First-principles data

Q: What does HSE06+BSE give for Ga2ScN3 (No. 71)?
A: The refractive index at λ = 589 nm from the Bethe–Salpeter equation is 2.913.

Q: What does HSE06+BSE give for ZnBa2O2I2 (No. 12)?
A: The refractive index at λ = 589 nm from the Bethe–Salpeter equation is 2.212.

Task: estimate the HSE06+BSE result for w-aluminium nitride (uniaxially strained by +2% along [0001]).
Answer: refractive index at λ = 589 nm from the Bethe–Salpeter equation 2.238
In the lab, unstrained AlN (wurtzite, P63mc) shows a refractive index of 2.2 (300 K).

Task: estimate the HSE06+BSE result for Al2GaBN4 (No. 121).
Answer: refractive index at λ = 589 nm from the Bethe–Salpeter equation 2.295

Task: estimate the HSE06+BSE result for GaIn2AlO6 (No. 187) (using the ScIn2GaO6 cell parameters).
Answer: refractive index at λ = 589 nm from the Bethe–Salpeter equation 2.161

Task: estimate the HSE06+BSE result for γ-tellurium(IV) oxide.
Answer: refractive index at λ = 589 nm from the Bethe–Salpeter equation 2.406
In the lab, TeO2 (P41212) shows a refractive index of 2.325 (mean index).

Task: estimate the HSE06+BSE result for aluminium tetraoxycarbide (Al4CO4) (No. 36).
Answer: refractive index at λ = 589 nm from the Bethe–Salpeter equation 1.918
As measured, Al4CO4 (orthorhombic) has a refractive index of 1.985 (at 589 nm, least principal value).

Q: What does HSE06+BSE give for Mg3SSe2 (No. 71) (+2% biaxial strain parallel to (001), zero out-of-plane strain)?
A: The refractive index at λ = 589 nm from the Bethe–Salpeter equation is 2.662.

Task: estimate the G0W0+BSE result for SnSiO4 (No. 65) (-3% equibiaxial strain in (001)).
Answer: refractive index at λ = 589 nm from the Bethe–Salpeter equation 1.871

Q: What does HSE06+BSE give for AlGaN2 (No. 123) (-2% equibiaxial strain in (100))?
A: The refractive index at λ = 589 nm from the Bethe–Salpeter equation is 2.480.

Task: estimate the HSE06+BSE result for Al2GaScN4 (No. 8) (uniaxially strained by -3% along [001]).
Answer: refractive index at λ = 589 nm from the Bethe–Salpeter equation 2.426

Task: estimate the HSE06+BSE result for Lu2YAlO6 (R-3) (on the lattice of La2YAlO6).
Answer: refractive index at λ = 589 nm from the Bethe–Salpeter equation 2.067